1. CsKPtCl3Br3 (#160): r²SCAN VRH shear modulus G 7.30 GPa, E_Hill 18.31 GPa, c11 22.87 GPa, c12 7.60 GPa, c13 6.30 GPa